RPBE//r2SCAN+rVV10 run on clean GaN(10-10) (ε_∥ = +3.0%), reaction NH3(g) → NH2* + H* (dissociative adsorption; NH2 goes to the Ga atom and H to the N atom) at two bonded surface atoms (bare Ga and bare N), surface supercell of 1.40 nm² (remark: r2SCAN+rVV10 missed its lab check on barriers) finished: E_a from the adsorbed state = 0.73 eV, ΔE_TS with reactants at infinite separation as reference = -0.24 eV, ΔE‡_rev = 1.12 eV
r2SCAN+rVV10 run on hydroxylated α-cristobalite SiO2(101) with 4.9 single silanols per nm², reaction O-Hf(NEt2)3* + H2O → O-Hf(NEt2)2(OH)* + HNEt2 (co-reactant's ligand exchange; following O-H* + Hf(NEt2)4 → O-Hf(NEt2)3* + HNEt2; the grafted Hf is bonded to one O and one OH of the surface), surface supercell of 1.63 nm² (remark: this method missed its lab check on barriers; a barrierless path may exist; a lower path may exist) finished: E_a from the adsorbed state = 0.59 eV, ΔE_TS with reactants at infinite separation as reference = -0.25 eV, reverse activation barrier measured from the adsorbed final state = 0.64 eV, overall kinetic barrier for reaction and desorption (largest cumulative climb between any state and a later one) = 0.73 eV